We ran HSE06 on r2SCAN geometries on an O atom (bonded to 3 In and 1 Ga at 1.87 to 2.35 Å) in amorphous phase of In-Ga-Zn-O with 2:1:2 cation stoichiometry (pristine, quenched model 6) (remark: such values missed their lab check; a learned potential made the glass) and found that its ¹⁷O quadrupolar coupling constant C_Q is -4.60 MHz. When an O atom (bonded to 3 Ga; 3.81 Å from the defect) at interstitial H (charge +1; as a hydroxyl; nearest metals Zn at 2.4 Å, Ga at 2.5 Å, Ga at 2.5 Å, In at 2.7 Å and In at 2.8 Å) in amorphous In-Ga-Zn oxide (In:Ga:Zn = 1:4:1) is calculated with HSE06 on r2SCAN geometries (remark: such values missed their lab check; a learned potential made the glass), the ¹⁷O quadrupolar coupling constant C_Q is -4.34 MHz. When an O atom (bonded to 3 Ga at 1.86 to 1.95 Å) (the lower in coupling of 2 such) in amorphous Ga-Zn mixed oxide with a molar Ga-to-Zn ratio of 2:1 (pristine, quenched model 5) is calculated with r2SCAN (remark: such values missed their lab check; a learned potential made the glass), the ¹⁷O quadrupolar coupling constant C_Q is 4.84 MHz and the quadrupolar asymmetry parameter η$_Q$ is 0.32. When an O atom (bonded to 2 Ga and 1 Zn; 2.46 Å from the defect) at interstitial H (charge +1; as a hydroxyl; nearest metals Zn at 2.4 Å, Zn at 2.4 Å, Zn at 2.4 Å, Zn at 2.7 Å and Ga at 2.7 Å) in amorphous Ga-Zn mixed oxide with a molar Ga-to-Zn ratio of 1:1 is calculated with r2SCAN (remark: such values missed their lab check; a learned potential made the glass), the ¹⁷O quadrupolar coupling constant C_Q is 5.07 MHz and the quadrupolar asymmetry parameter η$_Q$ is 0.43.